Compound  Symmetry  Theory  Remark  Result  experiment
LiBaN  P6_3/mmc, hexagonal  DFT-PBE  -  mean atomic volume 17.3 Å³ per atom  -
ThRu3C(100)  Pm-3m, cubic  BEEF-vdW, on RPBE's structures  -  adsorption energy ΔE_N calculated with the BEEF-vdW functional -1.20 eV  -
Rh3Ga2Ge5  I4/mmm, tetragonal  DFT-r2SCAN  -  ΔE_f -0.40 eV atom⁻¹  -
GaP with 30% GaAs, doped with 10^19.6 cm⁻³ Be, grown at 900 °C with anion share 0.75 and 10^−1 bar of hydrogen, annealed at 550 °C  -  HSE (33% exact exchange) defect energies in mass action  -  log10 of the hole concentration in cm⁻³ 19.56; log10 of the compensating charge density in e/cm³ 18.37; supersaturation of the dopant 0.302 eV  -
monoclinic zinc tungstate  -  r2SCAN+D4  -  mass density 7.98 g/cm^3; ΔE vs. competing phases -62 meV/atom  density = 7.872 g/cm³ (sanmartinite (wolframite type), 298 K, X-ray density, X-ray diffraction)
SrNbO2N  Ima2  G0W0@r2SCAN  -  computed G₀W₀ quasiparticle band gap 2.78 eV  SrNbO2N (phase not stated): band gap = 1.8 eV
Si–S–Si(O) dimer terminated by H at both ends, at a strain of +1%  -  Quantum ESPRESSO (PBE, equivalent core)  -  Si 2p XPS shift of the right-hand atom 1.16 eV  -
phosphorus-doped MoSe2 with a dopant concentration of 10^17.5 cm⁻³, grown at 1025 °C and anion share 0.7  -  Ours   (r2SCAN)  in holes, at the solubility limit  log₁₀(doping limit/cm⁻³) 18.42  -